Calculated properties

Crystal; Symmetry; expt.; Theory; Result
KNa2TlBr4; Imma; -; r²SCAN+rVV10; total magnetic moment per atom 0.00 Bohr magnetons per atom
CrO(OH); Pmn21; Cr2O3(H2O) (phase not stated): formation enthalpy -358 kcal/mol (298 K); r2SCAN; formation energy -1.93 eV atom⁻¹
trigonal ordered Hg0.5Cd0.5Se; P3221, no. 154; -; r2SCAN; mean atomic volume 26.5 Å³ per atom
tetragonal Y5Mg3H6; P4mm, no. 99; -; r2SCAN; "max. atomic moment 0.18 Bohr magnetons; magnetisation μ_0M 0.02 T; magnitude of the spin polarisation P at the Fermi energy 7 %; energetic preference for ferromagnetism over the lowest-lying alternative ordering 0.0 meV per magnetic atom"